Calculated properties

Crystal; Symmetry; System; Method; Remark; Result; experiment
Mg7SiN6(233) slab; Ibam; -; DFT (r2SCAN); perhaps lowered by a distortion; surface energy 1.6 J/m²; -
Rb2BaGeTe4; P1; -; r²SCAN+rVV10; -; formation energy -1.1 eV per atom; -
V2W(331) slab; Fd-3m; -; DFT (r2SCAN); -; work function 3.9 eV; -
B6O (hexaboron monoxide); R-3m; -; r²SCAN, harmonic; -; "lowest optical phonon at Γ (negative if imaginary) by r2SCAN 383 cm⁻¹; highest phonon at Γ without the LO shift by r2SCAN 1152 cm⁻¹; lowest phonon among the waves that double the cell (negative if imaginary) by r2SCAN 271 cm⁻¹; most imaginary phonon (negative, or 0 if there is none) by r2SCAN 0 cm⁻¹; top of the phonon spectrum by r2SCAN 1166 cm⁻¹; mean phonon frequency by r2SCAN 750 cm⁻¹"; -
WBSe3; P-3m1; -; r²SCAN+rVV10; -; "shear modulus 38 GPa; Young's modulus 92 GPa"; -
CsCu2VTe4; C2; -; r²SCAN+rVV10; -; formation energy -0.5 eV per atom; -
Hf2ZrB4; Immm; -; DFT (r2SCAN); -; volume 12 Å³ per atom; -
Ag3Zn3In; I4mm; -; DFT (r2SCAN); -; "spin polarisation of the current, negative for the minority spin 0.00 %; lowest plasma frequency of any direction 6.64 eV; highest plasma frequency of any direction 8.06 eV; resistivity times mean free path 11.5 10⁻¹⁶ Ω m²; resistivity times mean free path, along the best axis 10.4 10⁻¹⁶ Ω m²; resistivity times mean free path, along the worst axis 14.4 10⁻¹⁶ Ω m²"; -
Be7C2N2; P-4m2; -; DFT (r2SCAN); -; volume 7 Å³ per atom; -
polar orthorhombic hafnium(IV) oxide; Pca2_1; -; Boltzmann equation in r²SCAN; -; "share of the lattice thermal conductivity that is tunnelling between modes at 300 K by the Boltzmann equation in r2SCAN 3.39 %; ratio of the lattice thermal conductivity in r2SCAN at 300 K in the best direction to that in the worst 1.2; lattice thermal conductivity in r2SCAN at 300 K in the worst direction 10.26 W/(m K); mean width of the phonons, as a share of their frequency, in r2SCAN at 300 K 1.7 %; mean lattice thermal conductivity at 300 K by the Boltzmann equation in r2SCAN 11.02 W/(m K)"; HfO2 (phase not stated): thermal conductivity 1.14 W/(m K) (298 to 698 K)
Ca3Cr2Si3O12; Ia-3d; -; hybrid DFT (HSE06); -; calculated band gap 5.4 eV; -
Re2CoGaGe4; P-4n2; -; DFT (r2SCAN); -; "largest atomic moment 1.37 μB; magnetisation 0.00 T"; -
PbGeO3 (lead metagermanate); R-3; -; r²SCAN+rVV10 with the gap of HSE06, with independent particles; -; "film's extinction coefficient k at 193 nm 1.36; film's refractive index n at 193 nm 1.99"; -
LuHO; F-43m; -; DD-r²SCANH with spin-orbit coupling; -; calculated band gap 5.8 eV; -
KBeAs; P63/mmc; wavelength: 630, thickness: 600, diameter: 10, bias: 0.5, gap: HSE06, bands: semilocal; a photodiode's simulation (drift-diffusion, with HSE06's gap and AMSET on r²SCAN's bands); -; "photodiode bandwidth 12.40 GHz; quantum efficiency at 630 nm 30 %; bandwidth-efficiency product 3.71 GHz; saturation current density 2589.8 A/cm²"; -
V4Mn3Al; R3m; -; DFT (r2SCAN); -; formation energy -0.2 eV per atom; -
half-Heusler NbIrGe; -; -; r²SCAN+rVV10; -; "density 11.16 g/cm³; energy above competing phases -172 meV/atom; cohesive energy 6.85 eV/atom"; -
ordered ZnSe0.25S0.75; I-42m; -; DFT (r2SCAN); -; bulk modulus 75 GPa; -
BaThO3 (barium thorium oxide); R3c; -; hybrid DFT (HSE06); -; calculated band gap 5.3 eV; -
KNa2CoV2O8; P-3; -; the Bethe-Salpeter equation (on r²SCAN's bands); -; "binding energy of the lowest singlet exciton by the Bethe-Salpeter equation 1.749 eV; height of the first bright exciton above the lowest singlet 1090 meV; separation of the lowest singlet from the first that isn't dark 1090 meV; total oscillator strength of the first bright exciton 0.48 per nm³; best-polarised oscillator strength of the first bright exciton 0.7 per nm³; height of the lowest singlet exciton above the lowest triplet 634.9 meV"; -
CuAsP; P2_1/c; -; DFT-PBEsol; -; net magnetic moment 0.0 μB per atom; -
SbBr4; Fd-3m; -; r²SCAN+rVV10; -; "spin polarisation of the current, negative for the minority spin 0.00 %; root-mean-square Fermi velocity 3.54 10⁵ m/s; lowest plasma frequency of any direction 2.24 eV; resistivity times mean free path 34.9 10⁻¹⁶ Ω m²; resistivity times mean free path, along the best axis 34.9 10⁻¹⁶ Ω m²; resistivity times mean free path, along the worst axis 34.9 10⁻¹⁶ Ω m²"; -
Ca2ReC2; Pnma; -; DFT-PBEsol; -; "shear modulus 41 GPa; Young's modulus 102 GPa"; -
CaRh2O4; P4_122; temperature: 300; Boltzmann equation in PET-MAD, on a structure that the potential relaxed and DFT didn't; -; "mean lattice thermal conductivity at 300 K by the Boltzmann equation in a learned potential 14.25 W/(m K); lattice thermal conductivity in its best direction at 300 K by the Boltzmann equation in a learned potential 15.80 W/(m K); lattice thermal conductivity in its worst direction at 300 K by the Boltzmann equation in a learned potential 13.47 W/(m K); ratio of the best direction's lattice thermal conductivity to the worst's at 300 K by the Boltzmann equation in a learned potential 1.17; mean lattice thermal conductivity with one isotope of each element at 300 K by the Boltzmann equation in a learned potential 14.33 W/(m K); mean width of the phonons, as a share of their frequency, at 300 K by the Boltzmann equation in a learned potential 0.61 %"; -